First-principles data

wurtzite AlN in P63mc, Sb on Al's site, charge +2, no free-carrier scattering, 1e20 defects/cm³, averaged over directions
functional: r²SCAN + T-matrix and Boltzmann transport
remark: this method missed its lab check on dopants that give free carriers; the defect's scattering is probably a little low
LTC at room temperature with the defect modelled solely by changes in interatomic force constants: 262 W m-1 K-1